Computed values

| Formula | Symmetry | Case | Functional | Remark | Formation energy [eV] |
|---|---|---|---|---|---|
| Ba4SrIn6 | P-6m2 | neutral In vacancy (5-fold site), 33-atom cell, from the pure elements | r2SCAN+rVV10 | - | 1.31 |
| HfSnPtS6 | P3m1 | neutral Hf-on-Sn antisite, 36-atom cell, from the pure elements | HSE06+D3(BJ) | doubtful: it includes the strain energy of another functional's geometry | -3.20 |
| CsRb₂BiF₆ | R3 | Hᵢ×, 40-atom supercell, referenced to the pure elements | r2SCAN | doubtful: it includes the strain energy of another functional's geometry | 2.11 |
| double perovskite Ca₂FeOsO₆ | - | Os_Fe×, 40-atom supercell, referenced to the pure elements | r2SCAN | doubtful | 1.91 |
| Cu3ZnAl2 | Imma | neutral Zn-on-Cu antisite (14-fold site), 24-atom cell, from the pure elements | r2SCAN | - | 0.93 |
| Sc₄SSe₅ | C2/m | S_Se× (site 1 of 3), 30-atom supercell, referenced to the pure elements | HSE06 | doubtful: it includes the strain energy of another functional's geometry | -0.28 |
| Sr2CoPtN | P4/mmm | neutral Sr vacancy, 30-atom cell, from the pure elements | r2SCAN | - | 3.66 |
| TiV₂Se₆ | - | Ti_V× in a sheet, 27-atom supercell, referenced to the pure elements | PBEsol | - | -1.14 |